Calculated properties

formula  space group  system  experimental value  functional  remark  bulk modulus B_0 [GPa]
trigonal Ag2CaSrAsP  P3m1  periodic 1/1 multilayer  -  PBEsol  -  62
wurtzite cadmium sulfide  P63mc  -  bulk modulus 62 GPa  PET-OMAD-S (machine-learned potential)  -  60
Cu3AsSe4  P-43m  -  -  MACE-MPA-0 (machine-learned potential)  -  53
orthorhombic Ni3Cu3Ti4  Cmmm  periodic 1/1 multilayer  -  EAM (force field)  doubtful: it relaxed to a cell whose proportions differ from the given one's by over 8%  119
MoWCo8Pt2  Pmn21  2 + 2 superlattice  -  PET-OMat-S (machine-learned potential)  -  170
tetragonal Sc2AgCuS4  I-4  periodic 1/1 multilayer  -  MACE-MPA-0 (machine-learned potential)  -  59
tetragonal Si2SnGe  P-4m2  periodic 1/1 multilayer  -  MACE-MPA-0 (machine-learned potential)  -  70
Sc4Ru2LiCu  P4/mmm  1 + 1 superlattice  -  PET-OMat-S (machine-learned potential)  -  98
orthorhombic CdCu2GeSe2S2  Fmm2  periodic 1/1 multilayer  -  PET-OMAD-S (machine-learned potential)  -  69
trigonal GaAlN2  P3m1  periodic 3/3 multilayer  -  PBEsol  -  196
tetragonal PbSnIr  P4/mmm  periodic 2/2 multilayer  -  PET-OMAD-S (machine-learned potential)  -  102
HfZrNi2Si2Ge2  Pmm2  1 + 1 superlattice  -  MACE-MPA-0 (machine-learned potential)  -  124
monoclinic RhNiCs2S4  P2/m  periodic 1/1 multilayer  -  PET-OMat-S (machine-learned potential)  -  56
cubic BiCuCa  F-43m  -  -  PET-OMAD-S (machine-learned potential)  -  52
rhombohedral NbSe2H  R3m  -  -  SevenNet-0+D3(BJ) (machine-learned potential)  -  75
NiO  P42/mmc  -  NiO (rocksalt, Fm-3m): bulk modulus 190 GPa  WC  -  207
Co3Ni3Cu2  Pmn21  2 + 2 superlattice  -  MACE-MPA-0 (machine-learned potential)  -  177
HfZrAl3  Cc  2 + 2 superlattice  -  MACE-MPA-0 (machine-learned potential)  -  120
tetragonal LuLaCa4Ge2N2  P4/mmm  periodic 1/1 multilayer  -  SevenNet-0 (machine-learned potential)  -  67
orthorhombic MgCaRbCsSb2  Pmm2  periodic 1/1 multilayer  -  PET-OMat-S (machine-learned potential)  -  18
tetragonal TiWTa2  P4/mmm  -  -  PBEsol  -  193
MgZnO2  P3m1  1 + 1 superlattice  -  r2SCAN  -  137
CaNiPdGeSi  Pma2  2 + 2 superlattice  -  PBEsol  -  112
orthorhombic Au5Ag5Pt2  Pmma  periodic 2/2 multilayer  -  EAM (force field)  -  138
monoclinic Ga6N3P2As  Pm  -  -  SevenNet-0 (machine-learned potential)  -  65
cubic GaPd  Pm-3m  -  -  HSE06  -  146
tetragonal BiHfSb  P4/nmm  periodic 1/1 multilayer  -  PET-MAD-S 1.6 (machine-learned potential)  -  84
hexagonal CdMnCs2Br6  P-6m2  periodic 2/2 multilayer  -  LDA+U  not the ground state  21
monoclinic TiTaSi4  P2/c  periodic 2/2 multilayer  -  PET-OMat-S (machine-learned potential)  -  159
trigonal CdAgNaSeS  P3m1  periodic 1/1 multilayer  -  PBEsol  -  36
Mg2Ag2AsP  P4/nmm  2 + 2 superlattice  -  PBEsol  -  82
monoclinic NbHfSi2C4  Pm  periodic 1/1 multilayer  -  PET-MAD-S 1.6 (machine-learned potential)  -  172